Compound  Space group  System  Functional  Remark  Result  measured
sulfur  P3$_{1}$21  -  DFT (PBEsol)  -  hole mass (harmonic mean over directions) 0.888 m_e; shear modulus (Hill average) 6.79 GPa; Young's modulus (Hill average) 17.05 GPa; elastic constant C11 6.88 GPa; elastic constant C12 2.54 GPa  S (Fddd): Young's modulus 19.4 GPa; S (orthorhombic, Fddd): shear modulus 5.3 GPa (single crystal, 298 K, isotropic aggregate value)
Al$_{3}$PAsSb  Cm  -  WC  -  calculated smallest direct gap 0.778 eV  -
ordered Li$_{4}$Si$_{0.5}$Ge$_{0.5}$O$_{4}$  Amm2  -  PBE+D3  -  calculated band gap 4.44 eV  -
ordered ZnIn$_{0.5}$Al$_{1.5}$O$_{4}$  R-3m  at 4 GPa  DFT (PBEsol)  -  mean electron effective mass 0.31 m_e  -
ordered Mg$_{0.5}$Cd$_{0.25}$Zn$_{0.25}$S  I-42m  (001) plane strained biaxially by -1.2%  DFT (PBE)  -  lowest optical phonon at the zone centre (negative if imaginary) 75.71 cm⁻¹; mean electronic relative permittivity 4.918; long-wavelength refractive index (mean over directions) 2.218; birefringence (extraordinary less ordinary index) -0.024  -
Nb2SSe2Te  P3m1  +0.5% biaxial strain in the (0001) plane  PBE+D3(BJ)  -  strain normal to the (0001) plane -0.221 %  -
Cr$_{2}$AlTaSe$_{6}$  R3  -  DFT-LDA  doubtful: it includes the strain energy of another functional's geometry  formation energy -0.54 eV/atom  -
PdNi  R-3m  (0001) plane strained biaxially by -0.75%  DFT (PBE)  -  volume 13.2 Å³/atom  -